DFT results

formula & space group & system & theory & remark & result \\
\hline
TiMoS4 & P-6m2 & neutral Mo-on-S antisite (next to 3 Mo), 24-atom cell & GFN1-xTB (tight binding) & doubtful: it relaxed to a cell whose proportions differ from the given one's by over 8% & D(E) averaged from about 0.4 eV below to about 0.4 eV above E_F 0.526 states/eV per atom \\
VSSe & - & 2D sheet & RPBE & - & D(E) averaged from about 0.4 eV below to about 0.4 eV above E_F 0.567 states/eV per atom; spin polarisation near the Fermi level 15.89 %; maximum local spin moment 0.786 μB \\
intermetallic CaGa & Cmcm, orthorhombic & - & GGA-PBEsol & - & D(E) averaged from about 0.4 eV below to about 0.4 eV above E_F 0.503 states/eV per atom \\
Sn3Ge (tin germanide) & Cc, monoclinic & - & rSCAN & - & D(E) averaged from about 0.4 eV below to about 0.4 eV above E_F 0.225 states/eV per atom \\